DFT results

With scalar-relativistic LDA, we obtain for the Zr–Xe pair (neutral atoms, isolated) (pair energy minus the sum of the isolated-atom energies, lowest state found) (remark: not checked against measurements) an interaction potential at an internuclear distance of 0.35 Å of 8358.4 eV, an interaction potential at an internuclear distance of 0.4 Å of 5732.2 eV, an interaction potential at an internuclear distance of 0.45 Å of 4112.0 eV, an interaction potential at an internuclear distance of 0.5 Å of 3060.9 eV, an interaction potential at an internuclear distance of 0.6 Å of 1768.4 eV and an interaction potential at an internuclear distance of 0.7 Å of 1034.2 eV.
With scalar-relativistic PBE0, we obtain for the He–Sr pair (neutral atoms, isolated) (pair energy minus the sum of the isolated-atom energies, lowest state found) (remark: not checked against measurements) an interaction potential at an internuclear distance of 0.3 Å of 683.6 eV, an interaction potential at an internuclear distance of 0.35 Å of 495.6 eV, an interaction potential at an internuclear distance of 0.4 Å of 368.6 eV, an interaction potential at an internuclear distance of 0.45 Å of 277.2 eV, an interaction potential at an internuclear distance of 0.5 Å of 210.3 eV and an interaction potential at an internuclear distance of 0.6 Å of 125.1 eV.
Calculations on the Zr–I pair (neutral atoms, isolated) (pair energy minus the sum of the isolated-atom energies, lowest state found) with scalar-relativistic MP2 (remark: not checked against measurements) yield an interaction potential at an internuclear distance of 0.35 Å of 8315.8 eV, an interaction potential at an internuclear distance of 0.4 Å of 5703.7 eV, an interaction potential at an internuclear distance of 0.45 Å of 4088.6 eV, an interaction potential at an internuclear distance of 0.5 Å of 3042.4 eV, an interaction potential at an internuclear distance of 0.6 Å of 1762.0 eV and an interaction potential at an internuclear distance of 0.7 Å of 1033.8 eV.
With scalar-relativistic CCSD(T), we obtain for the Rh–La pair (neutral atoms, isolated) (pair energy minus the sum of the isolated-atom energies, lowest state found) (remark: not checked against measurements; less sure, as one determinant describes the pair poorly) an interaction potential at an internuclear distance of 0.8 Å of 677.1 eV, an interaction potential at an internuclear distance of 1.5 Å of 16.54 eV, an interaction potential at an internuclear distance of 1.6 Å of 7.130 eV, an interaction potential at an internuclear distance of 1.8 Å of -2.219 eV and an interaction potential at an internuclear distance of 2 Å of -5.289 eV.
With scalar-relativistic PBE0, we obtain for the H–V pair (neutral atoms, isolated) (pair energy minus the sum of the isolated-atom energies, lowest state found) (remark: not checked against measurements) an interaction potential at an internuclear distance of 0.6 Å of 37.30 eV, an interaction potential at an internuclear distance of 0.7 Å of 21.88 eV, an interaction potential at an internuclear distance of 0.8 Å of 12.98 eV, an interaction potential at an internuclear distance of 0.9 Å of 7.425 eV, an interaction potential at an internuclear distance of 1 Å of 3.790 eV and an interaction potential at an internuclear distance of 1.1 Å of 1.362 eV.
Calculations on the Na–Fe pair (neutral atoms, isolated) (pair energy minus the sum of the isolated-atom energies, lowest state found) with scalar-relativistic ωB97M-V (remark: not checked against measurements) yield an interaction potential at an internuclear distance of 1 Å of 52.22 eV, an interaction potential at an internuclear distance of 1.1 Å of 33.01 eV, an interaction potential at an internuclear distance of 1.2 Å of 21.15 eV, an interaction potential at an internuclear distance of 1.3 Å of 14.02 eV, an interaction potential at an internuclear distance of 1.4 Å of 9.348 eV and an interaction potential at an internuclear distance of 1.5 Å of 6.208 eV.
With scalar-relativistic CCSD(T), we obtain for the Y–Pt pair (neutral atoms, isolated) (pair energy minus the sum of the isolated-atom energies, lowest state found) (remark: not checked against measurements) an interaction potential at an internuclear distance of 0.35 Å of 10280.0 eV, an interaction potential at an internuclear distance of 0.4 Å of 7077.7 eV, an interaction potential at an internuclear distance of 0.8 Å of 653.0 eV, an interaction potential at an internuclear distance of 0.9 Å of 393.0 eV and an interaction potential at an internuclear distance of 1 Å of 238.7 eV.
With scalar-relativistic r²SCAN, we obtain for the Si–Cl pair (neutral atoms, isolated) (pair energy minus the sum of the isolated-atom energies, lowest state found) (remark: not checked against measurements) an interaction potential at an internuclear distance of 0.4 Å of 1150.0 eV, an interaction potential at an internuclear distance of 0.45 Å of 835.3 eV, an interaction potential at an internuclear distance of 0.5 Å of 617.0 eV, an interaction potential at an internuclear distance of 0.6 Å of 358.3 eV, an interaction potential at an internuclear distance of 0.7 Å of 224.4 eV and an interaction potential at an internuclear distance of 0.8 Å of 148.9 eV.
With scalar-relativistic MP2, we obtain for the H–Au pair (neutral atoms, isolated) (pair energy minus the sum of the isolated-atom energies, lowest state found) (remark: not checked against measurements) an interaction potential at an internuclear distance of 1.3 Å of -2.608 eV.
With scalar-relativistic ωB97M-V, we obtain for an isolated pair of neutral O and Pt atoms (lowest electronic state found, relative to the separate atoms) (remark: not checked against measurements; lacks spin-orbit coupling, which matters here) an interaction potential at an internuclear distance of 0.8 Å of 159.0 eV, an interaction potential at an internuclear distance of 0.9 Å of 91.66 eV, an interaction potential at an internuclear distance of 1 Å of 52.35 eV, an interaction potential at an internuclear distance of 1.1 Å of 28.53 eV, an interaction potential at an internuclear distance of 1.2 Å of 13.98 eV and an interaction potential at an internuclear distance of 1.3 Å of 5.276 eV.
Calculations on an isolated pair of neutral Ca and Pt atoms (lowest electronic state found, relative to the separate atoms) with scalar-relativistic CCSD(T) (remark: not checked against measurements; lacks spin-orbit coupling, which matters here) yield an interaction potential at an internuclear distance of 1 Å of 146.2 eV, an interaction potential at an internuclear distance of 1.1 Å of 91.27 eV, an interaction potential at an internuclear distance of 1.2 Å of 56.93 eV, an interaction potential at an internuclear distance of 1.3 Å of 34.98 eV, an interaction potential at an internuclear distance of 1.4 Å of 20.89 eV and an interaction potential at an internuclear distance of 1.5 Å of 11.87 eV.
With scalar-relativistic PBE0, we obtain for the Se–Sb pair (neutral atoms, isolated) (pair energy minus the sum of the isolated-atom energies, lowest state found) (remark: not checked against measurements) an interaction potential at an internuclear distance of 2.2 Å of -2.930 eV.
Calculations on the K–Mn pair (neutral atoms, isolated) (pair energy minus the sum of the isolated-atom energies, lowest state found) with scalar-relativistic PBE0 (remark: not checked against measurements) yield an interaction potential at an internuclear distance of 0.2 Å of 9057.3 eV, an interaction potential at an internuclear distance of 0.25 Å of 5667.3 eV, an interaction potential at an internuclear distance of 0.3 Å of 3701.9 eV, an interaction potential at an internuclear distance of 0.35 Å of 2489.8 eV, an interaction potential at an internuclear distance of 0.4 Å of 1729.5 eV and an interaction potential at an internuclear distance of 0.45 Å of 1245.2 eV.
Calculations on the He–V pair (neutral atoms, isolated) (pair energy minus the sum of the isolated-atom energies, lowest state found) with scalar-relativistic r²SCAN (remark: not checked against measurements; r2SCAN's free V atom has a configuration that isn't the lowest in CCSD(T)) yield an interaction potential at an internuclear distance of 1 Å of 12.79 eV, an interaction potential at an internuclear distance of 1.1 Å of 7.985 eV, an interaction potential at an internuclear distance of 1.2 Å of 4.908 eV, an interaction potential at an internuclear distance of 1.3 Å of 2.985 eV, an interaction potential at an internuclear distance of 1.4 Å of 1.806 eV and an interaction potential at an internuclear distance of 1.5 Å of 1.099 eV.
With scalar-relativistic PBE0, we obtain for the Cu–Xe pair (neutral atoms, isolated) (pair energy minus the sum of the isolated-atom energies, lowest state found) (remark: not checked against measurements) an interaction potential at an internuclear distance of 0.3 Å of 9457.8 eV, an interaction potential at an internuclear distance of 0.35 Å of 6359.4 eV, an interaction potential at an internuclear distance of 0.4 Å of 4474.6 eV, an interaction potential at an internuclear distance of 0.45 Å of 3166.0 eV, an interaction potential at an internuclear distance of 0.5 Å of 2260.3 eV and an interaction potential at an internuclear distance of 0.6 Å of 1239.9 eV.
With scalar-relativistic ωB97M-V, we obtain for the Ga–Sr pair (neutral atoms, isolated) (pair energy minus the sum of the isolated-atom energies, lowest state found) (remark: not checked against measurements) an interaction potential at an internuclear distance of 2 Å of 4.219 eV, an interaction potential at an internuclear distance of 2.2 Å of 2.098 eV, an interaction potential at an internuclear distance of 2.4 Å of 0.973 eV and an interaction potential at an internuclear distance of 2.6 Å of 0.446 eV.
Calculations on the Li–Mg pair (neutral atoms, isolated) (pair energy minus the sum of the isolated-atom energies, lowest state found) with scalar-relativistic ωB97M-V (remark: not checked against measurements) yield an interaction potential at an internuclear distance of 0.05 Å of 7510.0 eV, an interaction potential at an internuclear distance of 0.07 Å of 4828.3 eV, an interaction potential at an internuclear distance of 0.1 Å of 2909.5 eV, an interaction potential at an internuclear distance of 0.125 Å of 2057.3 eV, an interaction potential at an internuclear distance of 0.15 Å of 1517.2 eV and an interaction potential at an internuclear distance of 0.2 Å of 901.8 eV.
Calculations on the N–Ti pair (neutral atoms, isolated) (pair energy minus the sum of the isolated-atom energies, lowest state found) with scalar-relativistic LDA (remark: not checked against measurements) yield an interaction potential at an internuclear distance of 0.8 Å of 58.53 eV, an interaction potential at an internuclear distance of 0.9 Å of 29.38 eV, an interaction potential at an internuclear distance of 1 Å of 13.19 eV, an interaction potential at an internuclear distance of 1.1 Å of 3.915 eV, an interaction potential at an internuclear distance of 1.2 Å of -1.582 eV and an interaction potential at an internuclear distance of 1.3 Å of -4.804 eV.
Calculations on an isolated pair of neutral Li and Co atoms (lowest electronic state found, relative to the separate atoms) with scalar-relativistic Hartree-Fock (remark: not checked against measurements) yield an interaction potential at an internuclear distance of 0.3 Å of 710.6 eV, an interaction potential at an internuclear distance of 0.35 Å of 479.9 eV, an interaction potential at an internuclear distance of 0.4 Å of 337.3 eV, an interaction potential at an internuclear distance of 0.45 Å of 245.6 eV, an interaction potential at an internuclear distance of 0.5 Å of 184.0 eV and an interaction potential at an internuclear distance of 0.6 Å of 108.6 eV.
Calculations on an isolated pair of neutral Na and W atoms (lowest electronic state found, relative to the separate atoms) with scalar-relativistic Hartree-Fock (remark: not checked against measurements; lacks spin-orbit coupling, which matters here) yield an interaction potential at an internuclear distance of 1.5 Å of 14.83 eV, an interaction potential at an internuclear distance of 1.6 Å of 10.58 eV, an interaction potential at an internuclear distance of 1.8 Å of 5.625 eV, an interaction potential at an internuclear distance of 2 Å of 3.066 eV, an interaction potential at an internuclear distance of 2.2 Å of 1.636 eV and an interaction potential at an internuclear distance of 2.4 Å of 0.812 eV.
Calculations on an isolated pair of neutral Ir atoms (lowest electronic state found, relative to the separate atoms) with scalar-relativistic r²SCAN (remark: not checked against measurements) yield an interaction potential at an internuclear distance of 0.45 Å of 7773.1 eV, an interaction potential at an internuclear distance of 0.5 Å of 5429.5 eV, an interaction potential at an internuclear distance of 0.6 Å of 2766.0 eV, an interaction potential at an internuclear distance of 0.7 Å of 1522.2 eV, an interaction potential at an internuclear distance of 0.8 Å of 872.8 eV and an interaction potential at an internuclear distance of 0.9 Å of 513.4 eV.
Calculations on the Ni–Ru pair (neutral atoms, isolated) (pair energy minus the sum of the isolated-atom energies, lowest state found) with scalar-relativistic MP2 (remark: not checked against measurements; far from CCSD(T), as second order isn't enough) yield an interaction potential at an internuclear distance of 1.4 Å of 10.31 eV, an interaction potential at an internuclear distance of 1.5 Å of 4.052 eV, an interaction potential at an internuclear distance of 1.6 Å of 1.049 eV and an interaction potential at an internuclear distance of 1.8 Å of -3.905 eV.
With scalar-relativistic PBE0, we obtain for an isolated pair of neutral Co and In atoms (lowest electronic state found, relative to the separate atoms) (remark: not checked against measurements) an interaction potential at an internuclear distance of 1.3 Å of 40.65 eV, an interaction potential at an internuclear distance of 1.4 Å of 26.17 eV, an interaction potential at an internuclear distance of 1.5 Å of 16.91 eV, an interaction potential at an internuclear distance of 1.6 Å of 10.51 eV, an interaction potential at an internuclear distance of 1.8 Å of 3.682 eV and an interaction potential at an internuclear distance of 2 Å of 0.521 eV.
With scalar-relativistic CCSD(T), we obtain for the V–Rb pair (neutral atoms, isolated) (pair energy minus the sum of the isolated-atom energies, lowest state found) (remark: not checked against measurements; less sure, as one determinant describes the pair poorly) an interaction potential at an internuclear distance of 2 Å of 2.534 eV, an interaction potential at an internuclear distance of 2.2 Å of 1.270 eV, an interaction potential at an internuclear distance of 2.4 Å of 0.460 eV, an interaction potential at an internuclear distance of 2.6 Å of -0.041 eV and an interaction potential at an internuclear distance of 2.8 Å of -0.338 eV.
With scalar-relativistic PBE0, we obtain for an isolated pair of neutral Ga and W atoms (lowest electronic state found, relative to the separate atoms) (remark: not checked against measurements; lacks spin-orbit coupling, which matters here) an interaction potential at an internuclear distance of 1.6 Å of 11.63 eV, an interaction potential at an internuclear distance of 1.8 Å of 4.202 eV, an interaction potential at an internuclear distance of 2 Å of 0.642 eV, an interaction potential at an internuclear distance of 2.2 Å of -0.891 eV and an interaction potential at an internuclear distance of 2.4 Å of -1.676 eV.
Calculations on the H–I pair (neutral atoms, isolated) (pair energy minus the sum of the isolated-atom energies, lowest state found) with scalar-relativistic MP2 (remark: not checked against measurements) yield an interaction potential at an internuclear distance of 1.2 Å of -0.238 eV and an interaction potential at an internuclear distance of 1.3 Å of -1.956 eV.
Calculations on the Sc–Te pair (neutral atoms, isolated) (pair energy minus the sum of the isolated-atom energies, lowest state found) with scalar-relativistic MP2 (remark: not checked against measurements) yield an interaction potential at an internuclear distance of 1.2 Å of 80.53 eV, an interaction potential at an internuclear distance of 1.3 Å of 54.26 eV, an interaction potential at an internuclear distance of 1.4 Å of 36.62 eV, an interaction potential at an internuclear distance of 1.5 Å of 24.61 eV, an interaction potential at an internuclear distance of 1.6 Å of 15.96 eV and an interaction potential at an internuclear distance of 1.8 Å of 5.219 eV.
Calculations on the F–Cd pair (neutral atoms, isolated) (pair energy minus the sum of the isolated-atom energies, lowest state found) with scalar-relativistic r²SCAN (remark: not checked against measurements) yield an interaction potential at an internuclear distance of 1.8 Å of -2.385 eV.
With scalar-relativistic PBE0, we obtain for an isolated pair of neutral He and Re atoms (lowest electronic state found, relative to the separate atoms) (remark: not checked against measurements) an interaction potential at an internuclear distance of 0.35 Å of 681.3 eV, an interaction potential at an internuclear distance of 0.4 Å of 482.0 eV, an interaction potential at an internuclear distance of 0.45 Å of 347.7 eV and an interaction potential at an internuclear distance of 0.5 Å of 254.9 eV.
With scalar-relativistic Hartree-Fock, we obtain for the Xe–Re pair (neutral atoms, isolated) (pair energy minus the sum of the isolated-atom energies, lowest state found) (remark: not checked against measurements; lacks spin-orbit coupling, which matters here) an interaction potential at an internuclear distance of 3.25 Å of 0.527 eV, an interaction potential at an internuclear distance of 3.5 Å of 0.316 eV and an interaction potential at an internuclear distance of 3.75 Å of 0.188 eV.
With scalar-relativistic CCSD(T), we obtain for an isolated pair of neutral Rh and Tl atoms (lowest electronic state found, relative to the separate atoms) (remark: not checked against measurements; lacks spin-orbit coupling, which matters here) an interaction potential at an internuclear distance of 1.1 Å of 194.0 eV, an interaction potential at an internuclear distance of 1.2 Å of 126.7 eV, an interaction potential at an internuclear distance of 1.3 Å of 82.62 eV, an interaction potential at an internuclear distance of 1.4 Å of 53.53 eV, an interaction potential at an internuclear distance of 1.5 Å of 34.08 eV and an interaction potential at an internuclear distance of 1.6 Å of 21.17 eV.
Calculations on the V–Ga pair (neutral atoms, isolated) (pair energy minus the sum of the isolated-atom energies, lowest state found) with scalar-relativistic LDA (remark: not checked against measurements) yield an interaction potential at an internuclear distance of 1.2 Å of 36.10 eV, an interaction potential at an internuclear distance of 1.3 Å of 22.88 eV, an interaction potential at an internuclear distance of 1.4 Å of 14.51 eV, an interaction potential at an internuclear distance of 1.5 Å of 8.835 eV, an interaction potential at an internuclear distance of 1.6 Å of 5.174 eV and an interaction potential at an internuclear distance of 1.8 Å of 0.804 eV.